Calculated properties

r2SCAN predicts that Mg14GaSb (Amm2) (remark: metallic, and in good metals electrons carry most of the heat) has a B/G of 2.24, a longitudinal elastic wave velocity (vl) of 5.20 km/s, a speed of sound (transverse waves) of 2.75 km/s, an average acoustic velocity of 3.07 km/s, a Debye temperature (ΘD) of 325 K and a minimum lattice thermal conductivity of 0.75 W/m-K.